Within anisotropic Eliashberg theory in r²SCAN, TmZrN$_{2}$ (No. 166) is found to have an anisotropic Eliashberg T$_{c}$ (r2SCAN, with any spin-orbit correction) of 2.7 K.
Within anisotropic Eliashberg theory in r²SCAN, KSc$_{3}$Se$_{4}$ (No. 166) (spin-orbit: if heavy) is found to have an anisotropic Eliashberg T$_{c}$ (r2SCAN, with any spin-orbit correction) of 5.7 K.
CaPdAlSi$_{2}$ (No. 119) was studied in anisotropic Eliashberg theory in r²SCAN, where its anisotropic Eliashberg T$_{c}$ (r2SCAN, with any spin-orbit correction) equals 0.0 K.
Within anisotropic Eliashberg theory in r²SCAN, Zr$_{6}$C$_{2}$N (No. 12) (spin-orbit: if heavy) is found to have an anisotropic Eliashberg T$_{c}$ (r2SCAN, with any spin-orbit correction) of 3.8 K.
Within anisotropic Eliashberg theory in r²SCAN, AgCd5 (Cm) is found to have an anisotropic Eliashberg T$_{c}$ (r2SCAN, with any spin-orbit correction) of 0.0 K.
Within anisotropic Eliashberg theory in r²SCAN, ScPdGa (No. 62) is found to have an anisotropic Eliashberg T$_{c}$ (r2SCAN, with any spin-orbit correction) of 1.6 K.
InZr$_{3}$N$_{2}$ (No. 194) was studied in anisotropic Eliashberg theory in r²SCAN, where its anisotropic Eliashberg T$_{c}$ (r2SCAN, with any spin-orbit correction) equals 7.3 K.
Within anisotropic Eliashberg theory in r²SCAN, ScTi4N5 (R-3m) (spin-orbit: if heavy) is found to have an anisotropic Eliashberg T$_{c}$ (r2SCAN, with any spin-orbit correction) of 8.6 K.
Within anisotropic Eliashberg theory in r²SCAN, LiSc$_{3}$Rh$_{4}$ (No. 166) is found to have an anisotropic Eliashberg T$_{c}$ (r2SCAN, with any spin-orbit correction) of 0.0 K.
Within anisotropic Eliashberg theory in r²SCAN, Ca$_{2}$Pd$_{3}$ (No. 166) (spin-orbit: if heavy) is found to have an anisotropic Eliashberg T$_{c}$ (r2SCAN, with any spin-orbit correction) of 0.0 K.
Sc3Cu4Si4 (Immm) was studied in anisotropic Eliashberg theory in r²SCAN, where its anisotropic Eliashberg T$_{c}$ (r2SCAN, with any spin-orbit correction) equals 0.0 K.
Dy$_{2}$Ni$_{2}$Cd$_{3}$ (No. 65) was studied in anisotropic Eliashberg theory in r²SCAN, where its anisotropic Eliashberg T$_{c}$ (r2SCAN, with any spin-orbit correction) equals 0.2 K.